Q: What does r²SCAN+U give for a (110)-oriented ZnMo2O4 surface (space group Fd-3m) (a half-occupied layer of MoO2 termination above ZnMoO2, MoO2 and ZnMoO2)?
A: The position of filled surface states above the valence band edge is 0.49 eV, the surface LUMO depth below the bulk conduction band minimum is 1.16 eV and the direction-averaged surface stress (tensile positive) is -0.3 N/m.

Task: estimate the r²SCAN result for the (010) surface of CaP4O11 (space group P21/c) (ending in O over O, O, O, P and P).
Answer: position of filled surface states above the valence band edge 1.15 eV and direction-averaged surface stress (tensile positive) 0.1 N/m